Computed values

At the r²SCAN with HSE06 band edges level, C on O's site in KSnO(PO4) (Pna21) (site 4a at 0.11 0.82 0.53, in the growth that favours it most) shows a formation energy with the Fermi level at midgap of 4.83 eV. At the r²SCAN with HSE06 band edges level, P_Si in Cu8SiSe6 (Pmn2_1) (in the growth that favours it most) (remark: By its imaginary polar vibration the perfect crystal would distort at 0 K, and these numbers are for the undistorted form) shows a formation energy with the Fermi level at midgap of 0.94 eV. At the r²SCAN with HSE06 band edges level, Al_Sn in kesterite silver zinc tin sulfide (in the growth that favours it most) shows a formation energy with the Fermi level at midgap of 0.34 eV. At the r²SCAN+rVV10 with HSE06 band edges level, v_Te in HgCd2Te3 (Cmc2_1) (site 4a at 0 0.17 0.37, in the growth that favours it most) shows a formation energy with the Fermi level at midgap of 1.47 eV. According to r²SCAN with HSE06 band edges, Li_Mg in beta-magnesium orthosilicate (site 4a at 0 0 0, in the growth that favours it most) (remark: further charges may be stable) has a formation energy with the Fermi level at midgap of -0.31 eV. According to r²SCAN with HSE06 band edges, As_Si in AgGeSiP3 (Cm) (in the growth that favours it most) has a formation energy with the Fermi level at midgap of 1.39 eV. At the r²SCAN with HSE06 band edges level, Li_Sr in SrCaNF (R3m) (in the growth that favours it most) (remark: further charges may be stable) shows a formation energy with the Fermi level at midgap of 0.67 eV. According to r²SCAN with HSE06 band edges, interstitial N in AlN (P42/mnm) (in the growth that favours it most) has a formation energy with the Fermi level at midgap of 4.88 eV.